r2SCAN on HSE06 geometries predicts that the Lu-Zr pair (Lu_Hf–Zr_Hf) in monoclinic HfO2 (charge +1, spin 1, about C1 symmetry, nucleus: O with 2 Hf at 2.04 to 2.09 Å and 1 Lu at 2.13 Å, 2.84 Å from the atom with the most spin) has a quadrupole coupling eQVzz/h of ¹⁷O of 1.56 MHz and a net spin on the atom (in its Voronoi cell) of 0.080 electrons.
r2SCAN on HSE06 geometries predicts that Ta on Al's site in α-Al2O3 (R-3c) (charge -3, spin 1/2, about C1 symmetry, nucleus: O with 3 Al at 1.80 to 2.10 Å and 1 Ta at 2.15 Å, 2.15 Å from the atom with the most spin) (remark: this charge is never the stable one) has a quadrupole coupling eQVzz/h of ¹⁷O of 2.67 MHz and a net spin on the atom (in its Voronoi cell) of 0.059 electrons.
r2SCAN on HSE06 geometries gives the Nb-vacancy pair (Nb_Zr–v_O) in m-ZrO2 (charge -2, spin 1/2, on the O site with 4 Zr at a mean 2.21 Å, about C1 symmetry, nucleus: O with 2 Zr at 2.02 to 2.04 Å and 1 Nb at 2.07 Å, 2.07 Å from the atom with the most spin) (remark: the sign means little, as η is near 1) a quadrupole coupling eQVzz/h of ¹⁷O of 0.68 MHz.
r2SCAN on HSE06 geometries gives the F-Ti pair (F_O–Ti_Hf) in HfZrO4 (#7) (polar orthorhombic phase, Hf and Zr in alternate (001) planes, charge -1, spin 1, on the O site with 2 Hf and 1 Zr at a mean 2.11 Å, about C1 symmetry, nucleus: O with 2 Zr at 2.09 to 2.21 Å, 1 Hf at 2.13 Å and 1 Ti at 2.22 Å, 2.22 Å from the atom with the most spin) a quadrupole coupling eQVzz/h of ¹⁷O of -1.19 MHz and a net spin on the atom (in its Voronoi cell) of 0.038 electrons.